Computed values

At the PBEsol+D3(BJ) level, MgHg5Te6 (P3m1) (+1.5% uniaxial strain along [11-20]) shows a ΔE vs. the undeformed cell of 1.012 meV per atom and a uniaxial stress (tension positive) of 0.654 GPa.
At the SevenNet-l3i5 (machine-learned potential) level, Rh3Co (Pm-3m) (+1.5% uniaxial strain along [110]) shows a ΔE vs. the undeformed cell of 2.423 meV per atom and a uniaxial stress (tension positive) of 3.724 GPa.
At the rigid-ion Morse (force field) level, ilmenite-type zinc metagermanate (R-3, rhombohedral) (sheared by +3% between the [1-100] and [0001] axes) shows a ΔE vs. the undeformed cell of 1.529 meV per atom and a shear component of the stress tensor of 1.658 GPa.
At the MACE-MPA-0 (machine-learned potential) level, Co2GeSi (Cm, monoclinic) (+1.6% [001] uniaxial strain) shows a ΔE vs. the undeformed cell of 2.267 meV per atom and a uniaxial stress (tension positive) of 3.552 GPa.